PBEsol on r²SCAN geometries predicts that Li_Ir substitutional defect in amorphous Ir45Ta55 (mean across local environments, one per site) (remark: not checked against measurements; a learned potential made the glass; only 2 sites gave a value; sites were chosen for an easy hop of the host's atom) has a vacancy binding energy, Eb, with a neighbouring Ir vacancy (positive if attractive) of -0.24 eV.

r2SCAN meta-GGA gives Pt_Ir substitutional defect in amorphous Ir45Ta55 (mean across local environments, one per site) (remark: not checked against measurements; a learned potential made the glass; only 2 sites gave a value; sites were chosen for an easy hop of the host's atom) a vacancy binding energy, Eb, with a neighbouring Ir vacancy (positive if attractive) of 0.06 eV and an activation barrier for a jump into an adjacent vacant Ir site of 0.96 eV.